[r²SCAN+rVV10] amorphous HfO2 with 6.7 OH per nm², surface Hf atom (bonded to 6 O, and to C of the adsorbate; 3.2 Å below the adsorbate-free surface's top heavy atom) beside intact adsorbed 1,3-dimethylimidazol-2-ylidene, coverage 0.84 per nm² (remark: one small patch, and a learned potential made the glass): shortest Hf–O bond length = 2.05 Å, length of the longest hafnium–oxygen bond = 2.29 Å, Hf(surface)-C(adsorbate) bond distance = 2.48 Å